Calculated properties

Q: What does DFT-HSE06 give for the (100) SnGe4Si surface (I-4m2) (6.1-Å-thick slab passivated with hydrogen)?
A: The calculated bandgap is 1.79 eV.

Q: What does DFT-r2SCAN give for Ta2MnFe (P4/mmm)?
A: The calculated bandgap is 0.00 eV.

Q: What does DFT-HSE06 give for Gd3CuO6 (P-1)?
A: The calculated bandgap is 1.90 eV.

Q: What does HSE06+D3 give for La2HFCl4 (C2/m)?
A: The calculated bandgap is 5.63 eV.

Task: estimate the PBEsol+DMFT result for WMo2CrC4 (Pmm2).
Answer: calculated bandgap 0.00 eV

Task: estimate the HSE12 result for the (010) surface plane of Rh2O3(II) (7.7 Å thick film).
Answer: calculated bandgap 1.13 eV
Measurements on bulk Rh2O3 (corundum, R-3c) find an optical gap of 1.22 eV (298 K, indirect, reflectance).

Task: estimate the vdW-DF3-opt1 result for Cs2As3 (Fmmm).
Answer: calculated bandgap 0.38 eV

Q: What does DFT-HSE06 give for Cd2TaPd9 (P4/mmm)?
A: The calculated bandgap is 0.00 eV.